Compound & Space group & Theory & Computed band gap [eV] & observed \\
\hline
Tl2Ag5In5S12O48 & P2/m, #10 & HSE06 & 3.7 & - \\
ordered Mg0.5Zn0.5GaAlTeSe3 & C2, #5 & HSE06 & 2.6 & - \\
MgV2Si4O10F2 & C2/m & r2SCAN & 2.6 & - \\
RhAgS2 & R3m, #160 & HSE06 & 1.6 & - \\
VAlAc2O6 & Fm-3m, #225 & HSE06 & 2.7 & - \\
ZnBe6O7 & R3 & HSE06 & 7.4 & - \\
Ba16TiOsW6O40 & P1 & HSE06 & 2.0 & - \\
TiAlAcSrO6 & R3m, #160 & HSE06 & 4.2 & - \\
HgRbF3 & Pnma, #62 & HSE06 & 2.6 & - \\
B37N35 & Cm, #8 & HSE06 & 2.7 & - \\
orthorhombic TiLa2O5 & - & HSE06 & 5.1 & - \\
BeTe & P63mc, #186 & HSE06 with spin-orbit coupling & 2.6 & BeTe (F-43m): band gap 2.8 eV (indirect) \\
In2TlRbTe4 & P4/mcc, #124 & HSE06 & 1.8 & - \\
ThSn2S4 & P2/c & HSE06+D3 & 1.4 & - \\
ordered Mg0.75Hg0.25Se & I-42m, #121 & HSE06 & 2.5 & - \\
Fe2Co3P & P-3m1 & r2SCAN & 0.0 & - \\